DFT results

According to ωB97M-V//ωB97X-D3(BJ), gaseous MnCp(CO)(PH3)⁻ (anion of: carbonyl(cyclopentadienyl)(phosphine)manganese) has a ground-state spin multiplicity of 2.